PET-OMAD-S (machine-learned potential) gives Al₂As₃In (P3m1) a cell volume per atom of 24.6 A^3/atom.

DFT (PBEsol) gives MgO₅Zn₄ (I4̄) (+2% biaxial strain in the (001) plane, other dimensions held) an average nearest-neighbor distance of 1.998 Å, a shortest Zn–X distance (X in the first shell) of 1.998 Å and a maximum first-shell Zn–neighbour separation r_max of 2.005 Å.